DFT results

formula; symmetry; theory; isotropic shear modulus μ (Hill approximation) [GPa]; aggregate Young's modulus Y (VRH) [GPa]; Poisson's ratio ν_H in the Hill approximation; longitudinal sound speed in the polycrystalline material [km/s]; polycrystalline transverse sound velocity [km/s]; elastic Debye temperature θ_D [K]
Cd₄MgTe₅; Imm2; MACE-MPA-0 (machine-learned potential); 11.89; 31.82; 0.339; 3.099; 1.530; 154.4